Calculations on Si_O in IGZO (R3m, rhombohedral) (site 3a, local environment Zn: 1, In: 3, mean bond length at the site 2.13 Å) with r²SCAN yield a Bader charge of the Si atom in charge state +6 of 3.30 e and a Bader charge of the Si atom in charge state +4 of 3.27 e.

Calculations on a top Si atom (originally bonded to 3 O and 1 F) carrying 1 I (the surface has 1 F fewer) on α-cristobalite SiO2(101) with 4.9 × 10¹⁴ F atoms per cm² (simulation cell with a 1.63 nm² cross-section parallel to the surface) with r2SCAN+rVV10 yield a Bader charge of the Si atom of 3.16 e, an outward shift of the Si atom of 0.03 Å, a shortest Si–surface bond length of 1.61 Å and a number of unbroken bonds between the Si atom and the surface of 3.

With r²SCAN, we obtain for Si_Y in cubic yttrium sesquioxide (substitutional on Wyckoff letter d (multiplicity 24), surrounded by 6 oxygen atoms averaging 2.28 Å away) (remark: this charge state isn't settled) a Bader charge of the Si atom in charge state +1 of 3.28 e and a Bader charge of the Si atom in charge state -2 of 1.07 e.

With r²SCAN, we obtain for Si_i in rutile tin(IV) oxide (P42/mnm, tetragonal) a Bader charge of the Si atom in charge state +4 of 3.30 e, a Bader charge of the Si atom in charge state +3 of 3.29 e and a Bader charge of the Si atom in charge state +2 of 3.29 e.

With r²SCAN, we obtain for interstitial Si in anatase TiO2 (I41/amd) a Bader charge of the Si atom in charge state +4 of 3.33 e.

Calculations on Si_Zr in hafnium zirconate (P21, monoclinic) (chemically ordered alloy) with r²SCAN yield a Bader charge of the Si atom in charge state 0 of 3.28 e, a Bader charge of the Si atom in charge state -1 of 2.50 e and a Bader charge of the Si atom in charge state -2 of 1.84 e.

Calculations on Si_O in sapphire (aluminum(III) oxide) with r²SCAN yield a Bader charge of the Si atom in charge state +6 of 3.33 e, a Bader charge of the Si atom in charge state +4 of 1.66 e, a Bader charge of the Si atom in charge state +3 of 0.98 e, a Bader charge of the Si atom in charge state +1 of -0.68 e, a Bader charge of the Si atom in charge state 0 of -1.39 e and a Bader charge of the Si atom in charge state -1 of -2.14 e.

With r²SCAN, we obtain for Si on O's site in B-Ta2O5 (C2/c) (on the 4e site with 2 Ta neighbours at a mean 1.91 Å) a Bader charge of the Si atom in charge state +6 of 3.33 e, a Bader charge of the Si atom in charge state +4 of 2.48 e and a Bader charge of the Si atom in charge state +2 of 2.05 e.

With r²SCAN, we obtain for Si_Al in InAl7N8 (Cm, monoclinic) (chemically ordered alloy, 4b site, 4 N neighbors, mean bond length 1.89 Å) a Bader charge of the Si atom in charge state +1 of 3.15 e.

Calculations on Si_i in tungstia (P21/c, monoclinic) with r²SCAN yield a Bader charge of the Si atom in charge state +4 of 3.30 e.

Calculations on Si_Ta in tritantalum pentanitride (Cmcm, orthorhombic) (8f Wyckoff site, 6 N neighbours, mean distance 2.09 Å) with r²SCAN yield a Bader charge of the Si atom in charge state +3 of 3.20 e and a Bader charge of the Si atom in charge state -1 of 3.11 e.

Calculations on Si_P in zinc-blende aluminum monophosphide with r²SCAN (remark: this charge state isn't settled) yield a Bader charge of the Si atom in charge state +1 of -1.84 e.